According to DFT-HSE06, Nb<sub>4</sub>Mo<sub>3</sub>Pt [Pmmm] has a N(E) within ~0.4 eV of E<sub>F</sub> of 0.516 states/eV per atom.